[PBEsol on r2SCAN+rVV10 geometries] a free-standing (001) film of 3 cation layers cut from polar orthorhombic (Pca21) HfO2, polar axis c, with 2 H2O taken up on each face and 1 × (H⁺ taken off on the positive face and H⁺ added on the negative face) per 26 Å² cell (remark: not checked against measurements): surface formation energy (mean of both faces, relative to the crystal and free H2O at 0 K) = -0.29 J/m2, formation energy relative to monoclinic P21/c bulk and gas-phase H2O at 0 K = -97.5 meV per cation, parent bulk phase energy with the monoclinic (P21/c) bulk set to zero = 60.0 meV per cation, reaction energy per cell of the bare film taking up H2O (negative when exothermic) = -8.487 eV
[one-shot HSE06 on r2SCAN+rVV10 orbitals and geometries] Pca2_1 Hf0.5Zr0.5O2 (110) slab in vacuum (8 cation layers), polar axis [001], Hf planes alternating with Zr planes, NH-for-O substitution at a coverage of 3 per 37 Å² on each surface (remark: not checked against measurements): surface formation energy (mean of both faces, relative to the crystal and free NH3 and H2O at 0 K) = 2.88 J/m2, energy with respect to the bulk monoclinic (P21/c) phase and isolated NH3 and H2O molecules at 0 K = 892.5 meV per cation, parent bulk phase energy with the monoclinic (P21/c) bulk set to zero = 66.7 meV per cation, surface functionalization energy per O replaced by NH (from the bare film, reactant NH3, byproduct H2O, negative if downhill) = 0.983 eV
[PBEsol on r2SCAN+rVV10 geometries] slab model of the monoclinic ZrO2 (010) surface (P21/c, free-standing, 6 cation layers), 2 F in place of one O, substitution density 1 per 27 Å² on each surface (remark: not checked against measurements): surface formation energy (mean of both faces, relative to the crystal and free HF and H2O at 0 K) = 0.20 J/m2, energy with respect to the bulk monoclinic (P21/c) phase and isolated HF and H2O molecules at 0 K = 54.7 meV per cation, E(products) − E(reactants) per O replaced by 2 F when the clean slab reacts with HF and liberates H2O = -1.898 eV, magnitude of the vacuum-level step across the film = 0.00 eV